First-principles data

According to ωB97M-V//ωB97X-D3(BJ), the gas-phase dissociation InF3(CO)⁻ (in loosely held pieces) → InF2(CO)⁻ (as loosely held pieces) + F (remark: not checked against measurements) has a 0 K dissociation energy of 3.62 eV.
According to DLPNO-CCSD(T)/CBS//B3LYP-D4 plus ωB97M-V/SMD solvation, the rupture of the B–O bond of B(OH)$_{2}$-OSi(OH)$_{3}$ (a molecular model of borosilicate glass) by the OH⁻ anion in water (2 further explicit waters, etchant at 1 mol/L, associative path) (remark: this method missed its lab check) has a free energy of activation ΔG$_{act}$ (25 °C, max. rise from reactants or any prior minimum) of 51.8 kJ/mol and a log10 of the Eyring rate constant per bond (s⁻¹) at 25 °C and 1 M etchant of 3.7.
At the LAK with a full core hole on r²SCAN geometries level, an O atom (neighbours Ga at 1.84 Å (which has 4 O), Zn at 2.02 Å (4 O), In at 2.04 Å (5 O)) in amorphous indium gallium zinc oxide with an atomic ratio of In:Ga:Zn = 2:3:1 (defect-free, quenched sample 1, 1 eV broadening, energy scale calibrated to ZnO's measured peak) (remark: not checked against measurements; a learned potential made the glass) shows an absolute height of the 1st of 3 peaks in the oxygen K-edge absorption spectrum of 0.98 Mb, an O K-edge XAS intensity at the top of peak 2 of 3 (as a cross section) of 0.58 Mb and an oxygen K-edge X-ray absorption cross section at peak 3 of 3 of 0.54 Mb.
At the PBEsol on HSE06 geometries level, $\mathrm{Cr_{Al}}$ in wurtzite AlN (charge 0, spin 3/2, about Cs symmetry, nucleus: Al with 4 N at 1.89 to 1.90 Å, 3.13 Å from the atom with the most spin) (remark: the isotropic part lacks core polarization) shows an isotropic hyperfine parameter a for ²⁷Al of 4.50 MHz and a ²⁷Al anisotropic hyperfine constant b (A∥ = a + 2b) of 0.65 MHz.
At the PBEsol ΔSCF on r²SCAN+rVV10 geometries level, a surface O atom (bonded to H and 2 Ti; 1.3 Å below the adsorbate-free surface's top heavy atom) beside intact adsorbed SiCl4 on hydroxylated anatase TiO$_{2}$(001) at a terminal OH coverage of 4.7 nm⁻² (coverage 0.78 per nm²) (remark: its lab check passed, but had no case like this; the real surface's full reconstruction is left out) shows an O 1s binding energy (referenced to the vacuum level of the adsorbate-free surface, calibrated to one measured line) of 536.92 eV and a ΔE$_{B}$(O 1s) relative to the substrate line of 1.24 eV.
According to r2SCAN, a Zn atom (with a share of the trapped electrons; neighbours O at 1.94, 2.12 and 2.13 Å; nearest metal Ga at 2.39 Å; 4.01 Å from the defect) at interstitial H (charge -1; as a hydroxyl; nearest metals Ga at 2.5 Å, Zn at 2.5 Å, Ga at 2.5 Å, Ga at 2.7 Å and Ga at 2.8 Å) in amorphous Ga-Zn-O with Ga:Zn = 2:1 (remark: not checked against measurements; a learned potential made the glass; metals trap two of the electrons; without the cell's charged background, about 0.2 eV higher per unit of positive charge; with the core hole its sign may differ) has an initial-state ΔBE(Zn 1s) vs. the Zn mean in the defect-free film of 0.82 eV and a ΔE$_{B}$(Zn 1s, initial state) with respect to the same site in the defect-free cell of 0.11 eV.
According to LAK on r²SCAN geometries, an O atom (bonded to 2 In and 1 Zn; to 3 In and 1 Zn without the defect; 2.92 Å from the defect) at an O vacancy holding two H (charge +2; as one H on metal and a hydroxyl; the missing O was bonded to 3 In; nearest metals In at 1.9 Å, In at 2.3 Å, In at 2.7 Å, Zn at 3.3 Å and Zn at 3.4 Å) in amorphous In-Zn-O with In:Zn = 1:1 (remark: such values missed their lab check; a learned potential made the glass; includes a lasting rearrangement of the glass) has a ¹⁷O quadrupolar coupling constant C_Q of 4.90 MHz.
At the PBEsol ΔSCF on r²SCAN+rVV10 geometries level, a C atom (bonded to 3 H and C; one of 8 alike) of intact adsorbed Zr(OiPr)4 on silanol-terminated SiO$_{2}$ (α-cristobalite, (101) face) with 4.9 single ≡Si–OH sites per nm² (coverage 0.61 per nm²) (remark: its lab check passed, but had no case like this; at best metastable, as a reacted form is lower) shows a C 1s binding energy (referenced to the vacuum level of the adsorbate-free surface, calibrated to one measured line) of 290.01 eV.